Calculated properties

Calculations on interstitial F transport along the Σ3 (112)[1-10] symmetric tilt grain boundary of CsCl-prototype RhAl with PBEsol (remark: not checked against measurements) yield a defect segregation energy with respect to bulk RhAl (negative = bound) of -1.50 eV.